First-principles data

PBEsol gives Be2TeO [Cm] an enthalpy of formation of -1.3 eV per atom.

TPSS predicts that ordered Cd0.6Hg0.4Se [R3m] has a computed energy gap of 0.0 eV.